Simulation summary

Crystal  Symmetry  System  Functional  Remark  Result
tetragonal calcium copper oxychloride(100) slab  I4/mmm  d_slab = 5.7 Å  HSEsol  doubtful  electron work function 4.96 eV
tetragonal Cr2V(001) slab  I4/mmm  d_slab = 12.9 Å  PET-OMat-S (machine-learned potential)  -  E_surf 3.45 J/m^2